| Formula | Symmetry | Theory | Remark | Cell angle beta (conventional cell) [degrees] |
|---|---|---|---|---|
| AuGaCl4 | C2/m | PBE+D3(BJ) | doubtful | 102.8 |
| lanthanum metaborate | C2 | GGA-PBE | doubtful | 110.4 |